Simulation summary

MnCr2Ti (F-43m, #216) by r²SCAN -> 400–700 nm absorption cross section per volume of a sphere in water in the small-particle limit 12 μm²/μm³, 700–1350 nm absorption cross section per volume of a sphere in water in the small-particle limit 4.3 μm²/μm³